{"formula": "Sr2HfSnO6", "sg": "P21/c", "xc": "r²SCAN", "average net Bader charge per Sr atom [e]": 1.62, "average net Bader charge per Hf atom [e]": 2.68, "average net Bader charge per Sn atom [e]": 2.58, "average net Bader charge per O atom [e]": -1.42}
{"formula": "La3Ni2Ru2P4", "sg": "P-3m1", "xc": "r²SCAN", "volume [Å3/atom]": 19}
{"formula": "RbK2CoH6", "sg": "Fm-3m", "xc": "r2SCAN shifted to the HSE06 gap", "RI (long-wavelength limit)": 1.71, "clamped-ion dielectric permittivity ε(∞)": 2.93, "real part of the complex refractive index at 589 nm": 1.74, "Abbe number": 33, "direct-transition absorption onset at α = 1 × 10⁴ cm⁻¹ [eV]": 5.29, "theoretical absorption onset energy minus bandgap [eV]": 0.71}
{"formula": "Nb2LiPo4OCl10", "sg": "P1", "xc": "r2SCAN+rVV10", "magnetic moment [μB/atom]": 0.0}